Compound; Space group; Case; experimental value; Functional; Remark; Result
monoclinic Hf2SnGeO8; #3; -; -; SevenNet-l3i5 (machine-learned potential); -; "v_t (polycrystal) 2.979 km/s; θ_D from the mean sound velocity 438.5 K"
triclinic Al2AsSb; #1; neutral arsenic antisite on the antimony site (As_Sb) (site 3 of 3), 24-atom supercell, elemental reference states; -; LDA; doubtful: it includes the strain energy of another functional's geometry; formation enthalpy -0.69 eV
4H-SnS2; -; 2D sheet, 4L; SnS2 (P-3m1): electron affinity = 4.24 eV; PBE0@PBE; doubtful; EA 4.80 eV
tetragonal Ge2CO2; #119; -; -; MACE-MPA-0+D3(BJ) (machine-learned potential); -; "stiffness matrix element C44 50.91 GPa; polycrystalline Poisson's ratio ν (Hill average) 0.254"
rhombohedral ZnCdLi2P2(11-20) surface; #160; slab thickness = 6.3 Å; -; PBE; -; EA 3.44 eV
rhombohedral ScKO2; #166; -; -; HSE06; -; theoretical smallest direct gap 5.904 eV
SnSi3; Pmn21; (100) surface, 6.0 Å film, hydrogen-capped; -; PBEsol; -; surface energy γ relative to the bulk crystal and gas-phase H2 0.207 J m-2
tetragonal CdAgHf2; #99; neutral silver antisite on the hafnium site (Ag_Hf) (next to 4 Ag and 8 Hf), -1.5% biaxial (001) strain, 32-atom supercell, elemental reference states; -; vdW-DF-C09; doubtful: it includes the strain energy of another functional's geometry; formation enthalpy 0.95 eV
orthorhombic OsRu3; #44; -; -; r2SCAN; doubtful: it includes the strain energy of another functional's geometry; enthalpy of mixing ΔH_mix with respect to pure P63/mmc osmium and P63/mmc ruthenium -7.946 meV per atom
trigonal InBSb2(11-20) surface; #156; slab thickness = 8.1 Å; -; PBEsol; -; "average nearest-neighbour interatomic distance 2.398 Å; slab thickness d between the centres of the outermost atoms 7.400 Å; shortest nearest-neighbor distance 2.229 Å"
orthorhombic Pt2GeSi(110) surface; #26; slab thickness = 9.3 Å; -; revPBE; doubtful: it includes the strain energy of another functional's geometry; surface energy σ 0.84 J m-2
monoclinic Ge5SiP6; #8; 2D sheet, 1L nanosheet; -; PBE+D3; -; EA 4.20 eV